Computed values

SevenNet-0 (machine-learned potential) run on tetragonal CrMoNb6 in I4/mmm finished: C44 = 4.29 GPa, VRH Poisson's ratio = 0.474, longitudinal wave speed cL in a polycrystal = 4.970 km/s, polycrystalline shear wave velocity = 1.103 km/s, Debye temperature from elastic constants = 145.1 K
PET-OMat-S (machine-learned potential) run on YNi4Sn6 in I-42m finished: C44 = 26.85 GPa, VRH Poisson's ratio = 0.325, longitudinal wave speed cL in a polycrystal = 4.001 km/s, polycrystalline shear wave velocity = 2.037 km/s, Debye temperature from elastic constants = 250.9 K
PET-OMat-S (machine-learned potential) run on tetragonal CaCoRuSi2 in I-4m2 finished: C44 = 69.99 GPa, VRH Poisson's ratio = 0.240, longitudinal wave speed cL in a polycrystal = 6.280 km/s, polycrystalline shear wave velocity = 3.672 km/s, Debye temperature from elastic constants = 479.6 K
SevenNet-l3i5 (machine-learned potential) run on tetragonal CoNi2Pt12 in I4/m finished: C44 = 104.2 GPa, maximum zone-centre vibrational frequency of the computational cell = 215.2 cm^-1, energy of mixing ΔE_mix (reference states: Pt4Ni and Pt4Co, both in space group I4/m) = -0.601 meV/atom, VRH Poisson's ratio = 0.377, longitudinal wave speed cL in a polycrystal = 4.346 km/s, polycrystalline shear wave velocity = 1.929 km/s
MACE-MPA-0 (machine-learned potential) run on trigonal Pd7Pt2 in P-31m finished: C44 = 44.64 GPa, VRH Poisson's ratio = 0.358, longitudinal wave speed cL in a polycrystal = 4.215 km/s, polycrystalline shear wave velocity = 1.984 km/s, Debye temperature from elastic constants = 266.8 K
PET-OMat-S (machine-learned potential) run on hexagonal FeHf6Sn2 in P-62m finished: C44 = 79.92 GPa, maximum zone-centre vibrational frequency of the computational cell = 218.2 cm^-1, VRH Poisson's ratio = 0.282, longitudinal wave speed cL in a polycrystal = 3.956 km/s, polycrystalline shear wave velocity = 2.179 km/s, Debye temperature from elastic constants = 263.1 K
PET-OMAD-S (machine-learned potential) run on tetragonal BaCaZn in P4/nmm finished: C44 = 11.03 GPa, VRH Poisson's ratio = 0.227, longitudinal wave speed cL in a polycrystal = 2.960 km/s, polycrystalline shear wave velocity = 1.759 km/s, Debye temperature from elastic constants = 178.8 K
MACE-MPA-0 (machine-learned potential) run on rhombohedral AlIr3Y2 in R-3m finished: C44 = 34.73 GPa, maximum zone-centre vibrational frequency of the computational cell = 313.4 cm^-1, VRH Poisson's ratio = 0.349, longitudinal wave speed cL in a polycrystal = 4.225 km/s, polycrystalline shear wave velocity = 2.037 km/s, Debye temperature from elastic constants = 258.8 K
DFT-PBEsol run on cubic AgScZn2 in F-43m finished: C44 = 52.26 GPa, VRH Poisson's ratio = 0.366
SevenNet-l3i5 (machine-learned potential) run on CaPtZnAl2 in I4mm finished: C44 = 25.37 GPa, VRH Poisson's ratio = 0.379, longitudinal wave speed cL in a polycrystal = 4.171 km/s, polycrystalline shear wave velocity = 1.840 km/s, Debye temperature from elastic constants = 229.3 K
EAM (force field) run on monoclinic AgPt4 in C2/m finished: C44 = 43.86 GPa, VRH Poisson's ratio = 0.381, longitudinal wave speed cL in a polycrystal = 3.846 km/s, polycrystalline shear wave velocity = 1.687 km/s, Debye temperature from elastic constants = 228.8 K
PET-OMat-S (machine-learned potential) run on tetragonal BiSc4Se3 in I4/mmm finished: C44 = 20.19 GPa, maximum zone-centre vibrational frequency of the computational cell = 267.0 cm^-1, VRH Poisson's ratio = 0.294, longitudinal wave speed cL in a polycrystal = 4.493 km/s, polycrystalline shear wave velocity = 2.425 km/s, Debye temperature from elastic constants = 285.9 K
PET-MAD-S 1.6 (machine-learned potential) run on hexagonal C2GaSeTi4 in P-6m2 finished: C44 = 126.9 GPa, VRH Poisson's ratio = 0.184, longitudinal wave speed cL in a polycrystal = 7.210 km/s, polycrystalline shear wave velocity = 4.488 km/s, Debye temperature from elastic constants = 617.4 K
DFT-PBEsol run on rhombohedral Cd5SSe3Te in R3m finished: C44 = 13.00 GPa, VRH Poisson's ratio = 0.365, longitudinal wave speed cL in a polycrystal = 3.558 km/s, polycrystalline shear wave velocity = 1.642 km/s, Debye temperature from elastic constants = 180.3 K
SevenNet-l3i5 (machine-learned potential) run on trigonal BaIO6Rh in P312 finished: C44 = 33.66 GPa, VRH Poisson's ratio = 0.331, longitudinal wave speed cL in a polycrystal = 4.954 km/s, polycrystalline shear wave velocity = 2.492 km/s, Debye temperature from elastic constants = 331.1 K
MEAM (force field) run on rhombohedral FeMnNi2 in R3m finished: C44 = 47.86 GPa, VRH Poisson's ratio = 0.337, longitudinal wave speed cL in a polycrystal = 5.516 km/s, polycrystalline shear wave velocity = 2.735 km/s, Debye temperature from elastic constants = 404.3 K
PET-MAD-S 1.6 (machine-learned potential) run on tetragonal Hf2RuZn in P4/mmm finished: C44 = 58.19 GPa, VRH Poisson's ratio = 0.339, longitudinal wave speed cL in a polycrystal = 4.022 km/s, polycrystalline shear wave velocity = 1.984 km/s, Debye temperature from elastic constants = 256.1 K
MACE-MPA-0 (machine-learned potential) run on BiSO in I4/mmm finished: C44 = 10.86 GPa, VRH Poisson's ratio = 0.369
DFT-PBEsol run on cubic F6MoSr in Fm-3m finished: C44 = 5.39 GPa, max. atomic spin moment ms = 1.234 μ_B, VRH Poisson's ratio = 0.342
SevenNet-0 (machine-learned potential) run on rhombohedral Al3As4Cd4GaS4 in R3m finished: C44 = 12.67 GPa, maximum zone-centre vibrational frequency of the computational cell = 363.0 cm^-1, energy of mixing ΔE_mix (reference states: CdGaAsS and CdAlAsS, both in space group R3m) = -1.882 meV/atom, VRH Poisson's ratio = 0.349, longitudinal wave speed cL in a polycrystal = 4.259 km/s, polycrystalline shear wave velocity = 2.049 km/s
EAM (force field) run on tetragonal Pt4W in I4/m finished: C44 = 52.92 GPa, VRH Poisson's ratio = 0.420, longitudinal wave speed cL in a polycrystal = 3.648 km/s, polycrystalline shear wave velocity = 1.353 km/s, Debye temperature from elastic constants = 182.8 K
SevenNet-0 (machine-learned potential) run on tetragonal BrClO8Sb4Y2 in I4/mmm finished: C44 = 12.58 GPa, maximum zone-centre vibrational frequency of the computational cell = 534.4 cm^-1, VRH Poisson's ratio = 0.303, longitudinal wave speed cL in a polycrystal = 4.198 km/s, polycrystalline shear wave velocity = 2.232 km/s, Debye temperature from elastic constants = 292.2 K
DFT-PBEsol run on tetragonal In2PSb in I-42d finished: C44 = 34.07 GPa, VRH Poisson's ratio = 0.292, theoretical Vickers hardness (Hv, empirical model) = 3.854 GPa, longitudinal wave speed cL in a polycrystal = 4.028 km/s, polycrystalline shear wave velocity = 2.182 km/s, Debye temperature from elastic constants = 234.3 K
MACE-MPA-0 (machine-learned potential) run on hexagonal BMn6Si2 in P-62m finished: C44 = 142.7 GPa, maximum zone-centre vibrational frequency of the computational cell = 627.7 cm^-1, VRH Poisson's ratio = 0.231, longitudinal wave speed cL in a polycrystal = 6.285 km/s, polycrystalline shear wave velocity = 3.719 km/s, Debye temperature from elastic constants = 552.5 K